DFT results

| crystal | symmetry | case | theory | result |
|---|---|---|---|---|
| manganese vanadium oxide MnV₂O₅ | Cmcm | double counting: following, kelvin: 600 | PBEsol+DMFT at 600 K | smaller of the magnetic-ion shares of the valence and conduction band edge states in DMFT, taken as 0 when no gap exists or a wide band sets it 82 % |
| iron nickel aluminum silicide FeNi₃Al₂Si₂ | P1 | - | r2SCAN | magnetization M 0.0 μB per atom |